First-principles data

DFT-PBEsol run on Hg2SeTe (space group P-4m2) finished: density = 7.942 g/cm³, mean distance to the nearest neighbour = 2.717 Å, lattice constant a = 4.489 Å, lattice constant c = 6.305 Å, mean distance from the Hg site to its 4 nearest neighbours = 2.744 Å
r²SCAN+D3(BJ)-ATM run on AgCu2Sn (space group P-6m2) finished: density of states within about 0.2 eV of the Fermi level = 0.395 states/eV per atom, mean Fermi velocity = 9.878 10⁵ m/s
PET-OMAD-S (machine-learned potential) run on LiLuO2 (space group I41/amd) (remark: doubtful: it relaxed to a cell whose proportions differ from the given one's by over 8%; without LO-TO splitting) finished: highest zone-center phonon = 460 cm⁻¹
PET-OMAD-S (machine-learned potential) run on ZnHgS2 (space group P-4m2) finished: volume = 22.0 Å³ per atom